Simulation summary

free-standing (-111) slab of monoclinic (P21/c) Hf0.5Zr0.5O2 with 6 cation layers, Hf and Zr in alternate planes, bare, doped with 1 N for O and 1 F for O per 44 Å² cell, dopants in the middle layers by r2SCAN+rVV10 (remark: not checked against measurements) => shortest F–N distance 3.98 angstrom, mean change in the vectors of bonds distant from the dopant sites 0.02 angstrom